First-principles data

Crystal, Symmetry, System, Theory, Remark, Result
Ca3MgO4, Cmmm, -, r2SCAN with HSE06 band edges, only lower bounds, p-type pinning level above the valence band edge 0.23 eV; n-type Fermi-level limit below the conduction band edge 0.90 eV
Ta2Si, Pnma, "(210) surface, ending in Si over Ta", r²SCAN, -, average surface stress (f_xx + f_yy)/2 (positive in tension) 2.9 N/m